## heavily doped InSb (F-43m) with 3.12% substitution of Sb by C ([C] = 4.5×10²⁰ cm⁻³), periodically arranged neutral impurities, cell dimensions from r2SCAN+rVV10 for the undoped crystal, no spin-orbit interaction
DFT-r2SCAN results
remark: the same calculation in HSE06 missed its lab check; the doped cell's gap is inverted
calculated bandgap shift upon doping, measured between the host-like band edges: -0.228 eV

## Ta interstitial in a-In₂O₃, charge +5, Fermi level at the gap centre, ⟨lowest-energy site⟩ averaged over the simulation cells
HSE06 on r2SCAN geometries results
remark: not checked against measurements; a learned potential made the glass
solution energy relative to an isolated Ta atom: -18.30 eV

## amorphous gallium zinc oxide with an atomic Ga:Zn ratio of 5:1, O atom (bonded to 2 Ga and 1 Zn; 2.38 Å from the defect) at an O vacancy holding one H (charge -1; as H on metal; the missing O was bonded to 2 Ga and 2 Zn; nearest metals Zn at 1.6 Å, Ga at 1.8 Å, Ga at 2.1 Å, Zn at 2.2 Å and Ga at 3.2 Å)
DFT-r2SCAN results
remark: not checked against measurements; a learned potential made the glass; metals trap two of the electrons; without the cell's charged background, about 0.2 eV higher per unit of positive charge; with the core hole its sign may differ
O 1s binding energy shift in the initial-state approximation, relative to the O mean in the pristine film: 0.21 eV
defect-induced initial-state shift in the O 1s binding energy of the same atom: -0.18 eV

## Cu interface diffusion at the Rh(111) ∥ β-Si₃N₄(0001) CSL interface, near-coincidence 25:3 cell, rotated through 30°, Si₃N₄ layer under 2% and 2% in-plane strain
RPBE results
remark: the same calculation in r2SCAN missed its lab check; an idealized interface
Cu_Rh–V_Rh pair migration barrier along [1̄01]: 1.82 eV
Cu_Rh–V_Rh pair migration barrier along [12̄1]: 1.82 eV
barrier to copper migration by an interstitial or interstitialcy mechanism along [1̄01]: 1.99 eV
barrier to copper migration by an interstitial or interstitialcy mechanism along [12̄1]: 1.99 eV